| crystal | symmetry | theory | magnetovolume expansion [%] | magnetic deformation Σ_M [%] |
|---|---|---|---|---|
| hexagonal manganese tin antimonide (Mn4SnSb3) | No. 187 | r2SCAN | 23.08 | 8.19 |